compound & symmetry & functional & result \\
\hline
YAlSn2 & P4/mmm, No. 123 & r2SCAN & mean atoms-in-molecules (AIM) basin volume for Y 16.5 Å³; mean atoms-in-molecules (AIM) basin volume for Al 21.1 Å³; mean atoms-in-molecules (AIM) basin volume for Sn 28.6 Å³ \\
MgRhGe4 & I4/mcm, No. 140 & r2SCAN & mean atoms-in-molecules (AIM) basin volume for Mg 6.1 Å³; mean atoms-in-molecules (AIM) basin volume for Rh 18.6 Å³; mean atoms-in-molecules (AIM) basin volume for Ge 20.3 Å³ \\